Simulation summary

According to DLPNO-CCSD(T)/CBS//B3LYP-D4 plus ωB97M-V/SMD solvation, the aqueous-phase reaction between SiHF2(SiH3) and NH2OH forming SiHF2(ONH2) and SiH4 (undissociated solutes at 1 mol L⁻¹ in pure water, no explicit solvent molecules) (remark: checked against only a few measurements) has a ΔG_rxn at 25 °C of -115.2 kJ/mol.

According to r2SCAN with HSE06 band edges, the Pt interstitial in c-BAs (each chemical potential set to the energy per atom of the pure element) (remark: a lower state may be missing; not checked against measurements) has a ΔHf (EF = E_VBM + Eg/2) of 5.47 eV and an equilibrium charge state for a mid-gap Fermi level of 0.00 e.

At the TASK level, N on O's site near the interface of amorphous SiO2 on amorphous InGaZnO4 (1.3 Å into the amorphous InGaZnO4 from interface 1, at a site bonded to 1 Ga + 2 In) (remark: one site in one model; a metastable level in HSE06; the glass itself may hold the carrier; includes a wider rearrangement of the stack; not converged with the cell's size; the same calculation in HSE06 missed its lab check) shows a Fermi level above the amorphous InGaZnO4 VBM at which charge states +2 and +1 have equal formation energy of 0.87 eV.

At the TASK level, a Si vacancy with added H near the interface of pseudomorphic Si0.75Ge0.25 on Si(001) (3.4 Å deep in Si, measured from interface 1) (remark: one site in one model; the same calculation in HSE06 missed its lab check) shows a defect transition level (0/-1) above EV of Si0.75Ge0.25 of 0.39 eV.

According to HSE06 (partly with r2SCAN force constants) + T-matrix and Boltzmann transport, a La substitutional on Ga in α-Ga2O3 [R-3c, #167] (neutral, La relaxed off-center, defect concentration 1 × 10²⁰ cm⁻³, directionally averaged) (remark: the same calculation in r2SCAN missed its lab check; the change in the bonds probably reaches beyond the atoms calculated) has a relative lowering of the 300 K lattice thermal conductivity of 17 % and a thermal resistivity increment ΔW (300 K) of 14 m K/kW.

According to HSE06 on r2SCAN geometries, a Ga atom (with a share of the trapped electrons; neighbours O at 1.88, 1.89 and 1.95 Å; nearest metal Zn at 2.46 Å; 1.91 Å from the defect) at an O vacancy (charge 0; the missing O was bonded to 1 Ga and 3 Zn; nearest metals Zn at 1.2 Å, Ga at 1.9 Å, Zn at 2.3 Å, Zn at 2.6 Å and Zn at 3.6 Å) in amorphous In-Ga-Zn oxide (In:Ga:Zn = 2:1:2) (remark: such values missed their lab check; a learned potential made the glass) has a ⁷¹Ga quadrupole coupling C_Q (eQV_zz/h) of 19.7 MHz and an asymmetry ηQ of the quadrupole coupling tensor of 0.69.

According to harmonic transition-state theory on r2SCAN+rVV10//rev-vdW-DF2, the reaction CHOH* → CH* + OH* on Hf/N-terminated HfN(100) (remark: the same calculation in rev-vdW-DF2 missed its lab check on barriers) has a log10(kf/s⁻¹) at 200 °C of 7.9, a log10(kf/s⁻¹) at 300 °C of 8.6, a log10(kf/s⁻¹) at 400 °C of 9.1 and a log10 of the site-normalized backward rate constant in s⁻¹ at unit coverages, 300 °C of -7.7.

At the ωB97M-V/SMD//B3LYP-D4 level, the first activated complex in the rupture of the Si-O bond of the SiO2 model cluster Si(OSiH3)F2-OSiH3 by H2O in aqueous medium (4 further explicit waters, in pure water, associative path; at this point: Si-O forms) shows a Wiberg index of the scissile Si–O bond to the leaving group of 0.76, a net atomic charge of the silicon centre from intrinsic atomic orbitals of 2.01 e, a leaving O atom charge (IAO) of -1.01 e and a Wiberg bond index (WBI) for the incipient Si–O bond of 0.20.

At the r2SCAN+rVV10 level, a (110) SrTiO3/SrZrO3 perovskite SL (1 + 3 cation layers per period, relaxed at zero stress, P21) (remark: not checked against measurements) shows a maximum O displacement from the ideal position of 0.48 angstrom.

According to r2SCAN meta-GGA, a H–Mn defect pair (H_i–Mn_Ga) in GaN (μ_tot(q = +1) = 4 μB, μ_tot(q = 0) = 5 μB) (remark: such energies were too low in their lab check) has a vertical optical emission energy, conduction band to defect, charge +1 before capture of 0.78 eV, a vertical optical transition energy for electron ionization at q = 0 of 2.03 eV, an Eem for hole capture at q = 0 (vertical, if radiative) of 0.33 eV and an E_abs for hole photoemission to the valence band from q = +1 (vertical) of 1.58 eV.

At the rev-vdW-DF2 on r2SCAN+rVV10 geometries level, the reaction Ge-Se + HF → Ge-F + H-Se of one molecule with one Ge-Se bond in GeSe with an amorphous structure (one site chosen for a low-lying TS, d(Ge–Se) = 2.55 Å, ∠Ge–Se–Ge = 107°, 2 Se on the attacked Ge, 2 Ge on the leaving Se) (remark: barely checked against measurements; a learned potential made the glass; probably about 0.2 eV too low, to judge by coupled cluster on molecules; the attacked bond doesn't fully break) shows a TS energy (relative to the isolated molecule and bare glass) of 0.40 eV and an ETS − E(lowest state of the molecule beside the bond) of 0.66 eV.

According to HSE06 hybrid DFT, V_O with 2 La replacing 2 adjacent Hf near the a-HfO2/a-SiO2 interface (1.2 Å into the a-HfO2 from interface 1) (remark: one site in one model; a nearby site is lower; a lower state of another sort isn't counted; a lower structure may be missing; a hybrid's energy for a metal is a doubtful reference; not checked against measurements) has a passivation reaction energy (negative if exothermic) exchanging atoms with double hcp La and hcp Hf (Fermi level at mid-gap of amorphous HfO2) of -1.20 eV.

According to rev-vdW-DF2//r2SCAN+rVV10, the etch step (*N)3Si(NH2) + HF(g) → (*N)2SiF(NH2) + *NH (HF breaking the Si-N back bond, with a neighbouring group of the surface as the proton's relay) on amorphous Si3N4 with 4.3 NH2 and 4.3 NH per nm² (at the Si that starts bonded to N at 1.72, N at 1.75, N at 1.77 and N at 1.77 Å, whose 1.77 Å bond breaks, 1.16 nm² cell) (remark: r2SCAN+rVV10 missed its lab check on barriers; a barrierless path may exist; a higher saddle may lie on the way; its edge-sharing tetrahedra may be unusually reactive; one patch of a glass that a learned potential made; one site of one small amorphous model; the saddle covers only a later part of the step; the saddle covers only part of the step; the surface is metastable, as it has a lower form) has a ΔE‡_rev of 2.23 eV.

According to HSE06 hybrid DFT, N on O's site next to N on O's site in MgO [Fm-3m] (in its lowest form at each charge) (remark: the supercell may bias an open shell's anisotropy; not checked against measurements) has a lowest of the three principal elastic dipole components, charge +3, Fermi level pinned to the VBM (positive = lattice dilation) of 20.6 eV, an intermediate principal double-force moment of the defect (elastic dipole, positive = expansive), charge +3, Fermi level at the top of the valence band of 21.3 eV and an elastic dipole tensor, max. principal value (q = +3, EF at VBM, > 0 for expansion) of 27.4 eV.

At the HISS level, an O atom in an interstitial position near the boundary between monoclinic ZrO2(001) and amorphous SiO2 (2.4 Å into the monoclinic ZrO2 from interface 1, bonded to 1 O at charge +2, bonded to 1 Si + 1 Zr at charge -2) (remark: one site in one model; a metastable level in HSE06; includes a wider rearrangement of the stack; the defect moves or rebonds away from this site; not converged with the cell's size; its depth differs with its charge; the same calculation in HSE06 missed its lab check) shows a Fermi level above the monoclinic ZrO2 VBM at which charge states +2 and +1 have equal formation energy of 3.77 eV.

At the PBEsol ΔSCF on r2SCAN+rVV10 geometries level, a Mg atom (in C5H5Mg; bonded to 5 C, and to 2 Cl of the surface) of reacted MgCp2 (turned into C10H10ClMg (with Cl from the slab, on Cl and Si)) on Si0.5Ge0.5(100)-(2×1), with one Cl on each dimer atom (coverage 0.82 per nm²) (remark: not checked against measurements; one random arrangement of the alloy; other products may be lower) shows a Mg 2p3/2 core-level shift vs. Mg bonded to 10 C in gas-phase magnesocene of -0.50 eV.